| crystal | space group | case | theory | remark | result |
|---|---|---|---|---|---|
| Ti5CrC2N4 | P1 | neutral H interstitial, 24-atom cell | DFT-PBEsol | - | density of states within about 0.4 eV of the Fermi level 0.392 states/eV per atom; net spin moment of the cell 0.014 μB; largest spin moment on one atom 0.229 μB |
| monoclinic Sc$_6$BSe$_5$ | C2/m, monoclinic | neutral Se vacancy (site 3 of 3), supercell of 36 atoms | DFT (LDA) | - | density of states within about 0.4 eV of the Fermi level 0.477 states/eV per atom |
| MnPdCu4 | F-43m | Mg substituting for Mn, 1 in 4 | DFT (LDA) | - | density of states within about 0.4 eV of the Fermi level 0.473 states/eV per atom; spin polarisation near the Fermi level -17.35 %; net spin moment of the cell 12.36 μB; largest spin moment on one atom 3.735 μB |
| HfTi4Te10 | P-3m1 | neutral Ti-on-Te antisite (site 4 of 5), 45-atom cell | r²SCAN+D3(BJ) | - | density of states within about 0.4 eV of the Fermi level 0.587 states/eV per atom |
| Ru6ZnSi5 | C2/m | neutral Zn-on-Ru antisite (next to 6 Ru, 6 Si and 2 Zn), 24-atom cell | DFT (r2SCAN) | - | density of states within about 0.4 eV of the Fermi level 0.238 states/eV per atom |
| orthorhombic La$_4$Pt$_3$Cu | Pmm2, orthorhombic | Al-on-Pt substitution (site 3 of 3), 1 in every 12 substituted | HSE03 | - | density of states within about 0.4 eV of the Fermi level 0.701 states/eV per atom |
| trigonal Ba$_3$RuCu$_2$O$_9$ | P$\bar{3}$m1, trigonal | neutral Ba vacancy (site 1 of 2), supercell of 30 atoms | hybrid DFT (HSE06) | - | density of states within about 0.4 eV of the Fermi level 0.258 states/eV per atom; spin polarisation near the Fermi level 60.92 %; net spin moment of the cell 1.303 μB; largest spin moment on one atom 0.468 μB |
| Ta2Mn | I4/mmm | neutral Ta vacancy, 27-atom cell | r²SCAN+SOC | - | density of states within about 0.4 eV of the Fermi level 0.654 states/eV per atom |
| tetragonal CaZn$_4$Si$_3$ | P4/mmm, tetragonal | neutral Zn vacancy, supercell of 32 atoms | r²SCAN+rVV10 | - | density of states within about 0.4 eV of the Fermi level 0.211 states/eV per atom |
| MnFe6Ga | P-6m2 | - | DFT (LDA) | doubtful | density of states within about 0.4 eV of the Fermi level 1.089 states/eV per atom; spin polarisation near the Fermi level -0.62 %; largest spin moment on one atom 2.279 μB |
| L12 Au$_3$Cu | - | Pb-on-Au substitution, 1 in every 24 substituted | hybrid DFT (HSE06) | - | density of states within about 0.4 eV of the Fermi level 0.254 states/eV per atom |
| tetragonal Hf$_2$RhAu$_3$ | P4mm, tetragonal | neutral Au vacancy (next to 1 Au, 5 Hf and 4 Rh), supercell of 24 atoms | DFT-PBEsol | - | density of states within about 0.4 eV of the Fermi level 0.458 states/eV per atom |
| Lu5Ga3O | Fmmm | neutral Lu vacancy (4-fold site), 36-atom cell | HISS | - | density of states within about 0.4 eV of the Fermi level 0.343 states/eV per atom |
| cubic Ba$_2$TiNbO$_6$ | Fm$\bar{3}$m, cubic | neutral Ba vacancy, supercell of 40 atoms | DFT (LDA) | - | density of states within about 0.4 eV of the Fermi level 0.170 states/eV per atom |
| Mo12PtSi3 | Pmmm | neutral Mo vacancy (site 5 of 5), 32-atom cell | HISS | - | density of states within about 0.4 eV of the Fermi level 0.430 states/eV per atom |
| monoclinic Zr$_4$GeP$_2$ | P2$_1$/m, monoclinic | neutral Zr vacancy (next to 4 P), supercell of 28 atoms | r²SCAN+rVV10 | - | density of states within about 0.4 eV of the Fermi level 0.461 states/eV per atom |
| Nb3GaC2 | P63/mmc | Si substituting for Ga, 1 in 8 | DFT-PBEsol | - | density of states within about 0.4 eV of the Fermi level 0.315 states/eV per atom |
| hexagonal VMoIr$_6$ | P$\bar{6}$m2, hexagonal | neutral Ir vacancy (site 1 of 2), supercell of 24 atoms | r²SCAN+SOC | - | density of states within about 0.4 eV of the Fermi level 0.550 states/eV per atom |
| orthorhombic Nb$_2$WMo$_4$ | Fmm2, orthorhombic | - | hybrid DFT (HSE06) | - | density of states within about 0.4 eV of the Fermi level 0.443 states/eV per atom |
| hexagonal Zr$_6$TiBi$_2$ | P$\bar{6}$2m, hexagonal | Hf-on-Zr substitution (14-fold site), Hf doping level: 8.33% | DFT-PBEsol | - | density of states within about 0.4 eV of the Fermi level 0.809 states/eV per atom |
| tetragonal TaWMo$_3$ | I4mm, tetragonal | vanadium-on-Ta substitution, V doping level: 20% | DFT-PBEsol | - | density of states within about 0.4 eV of the Fermi level 0.463 states/eV per atom |
| hexagonal MnWN$_2$ | P6$_3$/mmc, hexagonal | neutral W vacancy, supercell of 32 atoms | DFT (LDA) | - | density of states within about 0.4 eV of the Fermi level 0.528 states/eV per atom; spin polarisation near the Fermi level -11.01 %; largest spin moment on one atom 2.123 μB |
| YSc2S3 | P-3m1 | neutral Y vacancy, 24-atom cell | DFT (r2SCAN) | - | density of states within about 0.4 eV of the Fermi level 0.436 states/eV per atom |
| monoclinic ordered Sn$_{0.125}$Si$_{0.875}$ | P2$_1$/m, monoclinic | - | DFT (r2SCAN) | - | density of states within about 0.4 eV of the Fermi level 0.115 states/eV per atom |
| Sc3PdGa5 | P31m | - | r²SCAN+D3(BJ)-ATM | - | density of states within about 0.4 eV of the Fermi level 0.260 states/eV per atom |
| tetragonal BaSn$_2$Ge | I$\bar{4}$2m, tetragonal | - | DFT-PBEsol | - | density of states within about 0.4 eV of the Fermi level 0.469 states/eV per atom; shear modulus (Hill average) 23.94 GPa; Young's modulus (Hill average) 60.46 GPa; highest zone-centre vibration of the computed cell 163.0 cm⁻¹; energy of mixing from BaGe3 and BaSn3 in the I4/mmm structure 20.83 meV/atom; Poisson's ratio (Hill average) 0.263 |
| orthorhombic TiSn$_2$ | Fddd, orthorhombic | - | hybrid DFT (HSE06) | - | density of states within about 0.4 eV of the Fermi level 0.471 states/eV per atom |
| tetragonal NbW$_2$MoCo$_8$ | P$\bar{4}$m2, tetragonal | Ti-on-W substitution, 1 in every 4 substituted | r²SCAN+rVV10 | - | density of states within about 0.4 eV of the Fermi level 1.056 states/eV per atom; spin polarisation near the Fermi level -20.75 %; net spin moment of the cell 29.72 μB; largest spin moment on one atom 1.835 μB |
| rhombohedral Pd$_3$AuSb$_8$ | R$\bar{3}$, rhombohedral | - | DFT (r2SCAN) | - | density of states within about 0.4 eV of the Fermi level 0.331 states/eV per atom |
| L12 Ag$_3$In | - | Ta-on-Ag substitution, 1 in every 24 substituted | hybrid DFT (HSE06) | - | density of states within about 0.4 eV of the Fermi level 0.255 states/eV per atom |
| orthorhombic MnFe$_5$Al$_6$ | Cmmm, orthorhombic | - | DFT-PBEsol | - | density of states within about 0.4 eV of the Fermi level 1.067 states/eV per atom; spin polarisation near the Fermi level -49.18 %; largest spin moment on one atom 2.358 μB |
| VSnO2 | R-3m | Pb substituting for Sn, 25% Pb | DFT (LDA) | - | density of states within about 0.4 eV of the Fermi level 0.755 states/eV per atom; spin polarisation near the Fermi level 81.06 %; net spin moment of the cell 7.232 μB; largest spin moment on one atom 1.555 μB |